Calculated properties

Formula, Space group, Case, expt., Method, Remark, Result
Mo₄WTa, Cmmm, "(100) surface plane, 6.7 Å film", -, r²SCAN, -, specific surface energy 3.23 J m-2
NiPd₂CoFeMn₃, C2/m, -, -, GGA-PBEsol, -, crystallographic density Dx 8.832 g/cm3; average nearest-neighbor distance ⟨dNN⟩ 2.554 Å; unit-cell parameter a 6.005 Å; lattice parameter b 8.322 Å; cell length c 5.108 Å; lattice parameter β (conventional cell) 125.7 °
CaAs₂, Pnma, "(010) surface plane, 9.4 Å film", -, rSCAN, -, CBM depth below vacuum 3.09 eV
InAg₂BSe₄, I-4, "Bi replacing Se (Bi_Se), 1 in 16", -, r²SCAN, "doubtful: differences from other cells or methods may come from unequal k-meshes, smearings or other settings", maximum spin magnetic moment on a single atom 0.163 μ_B
Ca₂GeP₂, Cmc2₁, "(100) surface plane, 5.7 Å film", -, HSE, doubtful, WF 3.32 eV
ZnCuScMg, F-43m, "neutral Mg-on-Cu antisite (Mg_Cu), 32-atom cell", -, r²SCAN, -, mean outward relaxation of the nearest neighbours around the defect 0.102 Å; largest displacement of a host atom 0.120 Å
PbZnSe₂, P4/mmm, -, -, LDA, -, theoretical band gap Eg 0.00 eV
Cu₄Ca₃Si₂, C2/m, -, -, PET-OMat-S (machine-learned potential), -, E_form -0.28 eV per atom
AlP₃, -, "(10-11) surface slab, about 10 Å thick, with In for the outermost Al", -, HSE, doubtful: this k-mesh is coarse for a metal, IP 4.26 eV
Sr₂CN₂ClBr, Cm, -, -, TM, doubtful: it includes the strain energy of another functional's geometry, E_form -1.62 eV per atom
ordered TiTa₀.₅Nb₀.₅C₂, I4/mmm, "Si replacing C (Si_C) (next to 2 Nb, 2 Ta and 2 Ti), 1 in 16", -, r2SCAN+rVV10+SOC, -, substitution energy E_sub 4.12 eV
AlNi₂Mg, P4/mmm, -, -, LDA, -, density of states N(E) averaged over approximately EF ± 0.2 eV 0.516 states/eV per atom; average vF 5.104 10⁵ m/s
WNbTa₂S₈, Pmm2, "neutral W-on-Ta antisite (W_Ta) (site 1 of 2), 24-atom cell", -, HSE06+D3(BJ), -, density of states N(E) averaged over approximately EF ± 0.4 eV 0.357 states/eV per atom
Ag2HgI4, I-42m, "Zn substituting for Hg, 1 in 8", -, r²SCAN, -, substitution energy E_sub -0.99 eV
ordered Sc₅Sb₁.₅As₁.₅, P-62m, "Ga replacing As (Ga_As), 1 in 6", -, HSE, -, substitution energy E_sub 1.13 eV
NbHfTiC₃, I4mm, "(110) surface plane, 4.5 Å film", -, r²SCAN, -, theoretical band gap Eg 0.00 eV
Pu4SbP3, Pm-3m, -, -, GGA-PBEsol, -, magnetic moment 2.49 μB per atom
AgAu₈, I4/mmm, "(110) surface plane, 18.3 Å film", -, LDA, doubtful: it includes the strain energy of another functional's geometry, specific surface energy 1.55 J m-2
SrZn2As2, I4/mmm, "(101) surface, 11.5 Å film", -, r²SCAN, -, IP 4.69 eV
Fe3Ni2, Pmna, "(100) surface, 8.0 Å film", -, r²SCAN, -, specific surface energy 2.33 J m-2
SnTiS₃Se, Cm, -, -, r²SCAN, doubtful: it includes the strain energy of another functional's geometry, E_form -0.91 eV per atom
tetragonal YLF, -, "neutral Li-on-Y antisite (Li_Y), 24-atom cell", "undoped LiYF4 (scheelite, I41/a): band gap 10.0 eV", r2SCAN+D3(BJ), "doubtful: the cell, or its vacuum, may be too small for this result", theoretical largest energy gap near the Fermi level 7.401 eV; theoretical E_LUMO − E_HOMO 0.615 eV
InZn₄Ni₅, P4/mmm, "neutral In-on-Ni antisite (In_Ni) (site 3 of 3), 40-atom cell, from the pure elements", -, GGA-PBEsol, -, formation energy 1.45 eV
Al₂WV₃C₂, P3m1, "Mo replacing vanadium (Mo_V) (site 3 of 3), 1 in 12", -, vdW-DF, -, density of states N(E) averaged over approximately EF ± 0.4 eV 0.583 states/eV per atom
NaPSe3, C2/m, "(010) surface, 15.3 Å film", -, GGA-PBEsol, -, CBM depth below vacuum 3.32 eV
CrI₃ (chromium triiodide), -, two-dimensional crystal, -, GGA-PBEsol, -, maximum spin magnetic moment on a single atom 3.004 μ_B
V2WRh, P4/mmm, "(110) surface, 6.4 Å film", -, r²SCAN, -, density of states N(E) averaged over approximately EF ± 0.2 eV 1.209 states/eV per atom
NiPd₂Sb₆, P-31m, "(10-10) surface plane, 11.4 Å film", -, PBEsol+DMFT, -, theoretical band gap Eg 0.00 eV
B2 AlPd, -, "Ni replacing Pd (Ni_Pd), 1 in 16", -, optB86b-vdW, -, density of states N(E) averaged over approximately EF ± 0.4 eV 0.342 states/eV per atom
AlMnB, C2/m, "neutral Al vacancy (V_Al), 36-atom cell, from the pure elements", -, r²SCAN, -, formation energy 2.42 eV
ordered AlP₀.₅As₀.₅, Pmn2₁, "(100) surface plane, 7.9 Å film", -, LDA, -, theoretical band gap Eg 1.76 eV
Pd₃LiSr₃, Cmcm, -, -, r²SCAN, -, bulk modulus B0 44 GPa